First-principles data

## SnZn3Se4 (I4/mmm)
r²SCAN results
crystal density: 6.290 g/cm^3
avg. NN distance r$_{NN}$: 2.663 Å
unit cell dimension a: 5.546 Å
lattice constant c: 10.83 Å
⟨d⟩ from the Zn site to its 6 NNs: 2.737 Å